compound; case; theory; remark; log10 of the reactive sticking coefficient at 300 °C, neglecting site blocking by the layer
reaction Mo((CH3)3CN)2(N(CH3)2)2* → Mo(CH3C(CH2)(CH3)N)((CH3)3CN)(N(CH3)2)2* + H* on Mo(110) precovered with 2.3 (CH3)3CN per nm²; simulation cell of 1.75 nm² in the surface plane; harmonic transition-state theory on RPBE//rev-vdW-DF2; may be too fast, as any rise to the separated fragments isn't counted; -51.8
reaction Ir(MeCp)(chd)* → Ir(chd)* + (MeCp)* on Ir(111) precovered with 5.0 O per nm²; 1.61 nm² cell, chd: 1,3-cyclohexadiene; harmonic transition-state theory on r2SCAN+rVV10//rev-vdW-DF2; "the same calculation in rev-vdW-DF2 missed its lab check on clean surfaces' barriers; the barrier may be too high, as the path starts above the reactants' lowest state; any barrier to entering the layer is left out; DFT didn't follow the whole path; may be too fast, as any rise to the separated fragments isn't counted"; 0.0
reaction Ru(PhEt)(chd)* → Ru(chd)* + PhEt* on Ru(0001) precovered with 5.0 H per nm²; 1.59 nm² cell, PhEt: ethylbenzene, chd: 1,3-cyclohexadiene; harmonic transition-state theory on rev-vdW-DF2; "this method missed its lab check on clean surfaces' barriers; the search may have missed a lower arrangement of the layer; the path may rise further; any barrier to entering the layer is left out; only an estimate, as no saddle converged; may be too fast, as any rise to the separated fragments isn't counted"; 0.0
CO2* → CO* + O* on Si-terminated tetragonal MoSi2(112) with 12.1 O/nm² preadsorbed; simulation cell of 1.24 nm² in the surface plane; harmonic transition-state theory on RPBE//rev-vdW-DF2; "the layer has a lower arrangement that the search missed; the barrier may be too high, as the path starts above the reactants' lowest state; the surface itself rearranges; the layer rearranges into a higher form than its reference, and a lower one may exist; may include a further rebuilding of the surface"; -13.2
reaction AlH3(N(CH3)3)* → AlH2(N(CH3)3)* + H* on Al-terminated θ-CuAl2(001) precovered with 2.2 acac per nm²; 1.83 nm² cell, acac: acetylacetonate; harmonic transition-state theory on optB88-vdW//rev-vdW-DF2; "the same calculation in rev-vdW-DF2 missed its lab check on clean surfaces' barriers; the layer has a lower arrangement that the search missed; the barrier may be too high, as the path starts above the reactants' lowest state; the layer rearranges into a higher form than its reference, and a lower one may exist; may be too fast, as any rise to the separated fragments isn't counted"; -4.1
the reaction N2H4* → NH2NH* + H* on Rh(111) precovered with 3.0 CH2CHCH2 per nm²; 1.01 nm² cell; harmonic transition-state theory on r2SCAN+rVV10//rev-vdW-DF2; "the same calculation in rev-vdW-DF2 missed its lab check on clean surfaces' barriers; any barrier to entering the layer is left out; the slab's lower magnetic state isn't used"; 0.0
the reaction SiH3N(CH3)2* → SiH2N(CH3)2* + H* on Ni/Si-terminated NiSi(111) precovered with 1.7 CH2CHCH2 per nm²; 1.16 nm² cell; harmonic transition-state theory on optB88-vdW//rev-vdW-DF2; "the same calculation in rev-vdW-DF2 missed its lab check on clean surfaces' barriers; may be too fast, as any rise to the separated fragments isn't counted"; 0.0